{"formula": "amorphous SiO2 with 4.1 F per nm²", "case": "reaction HfCl4 → HfCl3* + Cl* (opening one of the surface's Si-O bonds), 1.45 nm² cell", "xc": "r2SCAN+rVV10", "remark": "one patch of a glass that a learned potential made; the slab has a lower form", "Bader partial charge on the reacting Si atom in the transition-state structure [e]": 3.28, "Bader partial charge on the reacting O atom in the transition-state structure [e]": -1.51, "Bader partial charge on the reacting Hf atom in the transition-state structure [e]": 2.49, "Bader partial charge on the reacting Cl atom in the transition-state structure [e]": -0.74}
{"formula": "a-Si3N4 slab terminated by NH2 (4.3 nm⁻²) and NH (4.3 nm⁻²)", "case": "reaction OctPO3H2 → C8H18O3P* + H* (by O-H scission, opening one of the surface's Si-N bonds; OctPO3H2 = octylphosphonic acid), cell footprint 2.33 nm²", "xc": "r2SCAN+rVV10", "remark": "one patch of a glass that a learned potential made; the slab has a lower form", "Bader partial charge on the reacting Si atom in the transition-state structure [e]": 3.18, "Bader partial charge on the reacting N atom in the transition-state structure [e]": -1.63, "Bader partial charge on the reacting H atom in the transition-state structure [e]": 0.43}